First-principles data

[r2SCAN+rVV10] V2BaOTe2 (P4/mmm): formation energy = -1.55 eV per atom
[r2SCAN+rVV10] BiCrMg2 (P-1): formation energy = -0.06 eV per atom
[r2SCAN+rVV10] AlScPdTe5 (C2/m), spin-restricted: formation energy = -0.67 eV per atom
[DFT-r2SCAN] ReZr2B3 (Cmcm): formation energy = -0.80 eV per atom
[DFT-r2SCAN] ZnBaSbTe4 (C2): formation energy = -0.77 eV per atom
[DFT-r2SCAN] VNbO5 (P4/n): formation energy = -2.71 eV per atom
[DFT-r2SCAN] Mg2ZrCr (P4/nmm): formation energy = 0.02 eV per atom
[r2SCAN+rVV10] AgSbTe (P21/m): formation energy = -0.01 eV per atom
[r2SCAN+rVV10] Pt2InGe (Pmmn): formation energy = -0.56 eV per atom
[DFT-r2SCAN] ZrWMoO7 (P-1): formation energy = -2.65 eV per atom
[DFT-r2SCAN] MnSrN2 (P4/nmm): formation energy = -0.76 eV per atom
[DFT-r2SCAN] GaSmRbH7 (P-1): formation energy = -0.39 eV per atom
[r2SCAN+rVV10] VPt2Sb3 (Cm): formation energy = -0.47 eV per atom
[DFT-r2SCAN] MoN2 (P6_3/mmc): formation energy = -0.42 eV per atom
[r2SCAN+U] Co2BaGeO6 (P2_1): formation energy = -1.75 eV per atom
[DFT-r2SCAN] Nb2MoO6 (P21/m): formation energy = -2.58 eV per atom